compound  case  theory  remark  result
free-standing Hf0.5Zr0.5O2 slab (parent phase: tetragonal P42/nmc, orientation: (101), cation layers: 5)  4 H2O adsorbed on each side of the slab per 45 Å² cell, Hf and Zr on alternating planes, indexed to a 3.6 × 3.6 × 5.2 Å bulk cell  r2SCAN on r2SCAN+rVV10 geometries  the same calculation in r2SCAN+rVV10 missed its lab check; the bare film is only metastable; it may have no barrier to the lower form; only metastable  binding energy per adsorbed H2O relative to the pristine film (negative for favorable binding) -1.124 eV
unsupported (101) nanosheet comprising 12 cationic layers of orthorhombic Pca21-ZrO2  Ps along c, 1×2 surface mesh, O²⁻ added to and removed from the positive and negative faces respectively, 1 each per 74 Å² cell  r2SCAN on r2SCAN+rVV10 geometries  not checked against measurements; rough, as the bare film leaves this phase  (E − E_bare)/N for N charge pairs placed on the film's surfaces 0.388 eV
free-standing HfO2 slab (parent phase: tetragonal P42/nmc, orientation: (101), cation layers: 3)  hkl in the 3.6 × 3.6 × 5.2 Å cell setting, O → 2 F substitution at a coverage of 4 per 45 Å² on each surface  r2SCAN+rVV10  not checked against measurements; the bare film is only metastable; it may have no barrier to the lower form; only metastable  E(products) − E(reactants) per O replaced by 2 F when the clean slab reacts with HF and liberates H2O -1.537 eV; ΔIP vs. bare film (bulk VBM reference, mean of both surfaces) 2.86 eV
freestanding (0001)-oriented film of wurtzite ZnO (P63mc, 6 cation layers thick)  2 by 2 cell, the positive face taking up 1 F⁻ and the negative face the same number of H⁺ for every 36 Å²  PBEsol on r2SCAN+rVV10 geometries  not checked against measurements; unsure, as the film's gap is nearly or fully closed in r2SCAN+rVV10; includes the effect of the field from its faces' net charge; the bare film is only metastable  energy of reaction of the pristine film with HF, per charge pair formed on its faces (negative if exothermic) -3.565 eV
(001)-cut slab of θ-Al2O3 (C2/m) with 6 cationic layers and vacuum on both sides  3 H2O adsorbed per side per 34 Å², (2×1) surface unit cell, indices of the 11.8 × 2.9 × 5.6 Å bulk cell  r2SCAN on r2SCAN+rVV10 geometries  the same calculation in r2SCAN+rVV10 missed its lab check  binding energy per adsorbed H2O relative to the pristine film (negative for favorable binding) -1.828 eV